r²SCAN run on ordered Ba1.5Sr0.5Ge [P21/m] finished: calculated smallest direct band-gap energy Eg,dir = 0.12 eV
r²SCAN run on zinc titanium nitride ZnTi6N4 [Cmcm], neutral N monovacancy, N-rich finished: E_f = 3.8 eV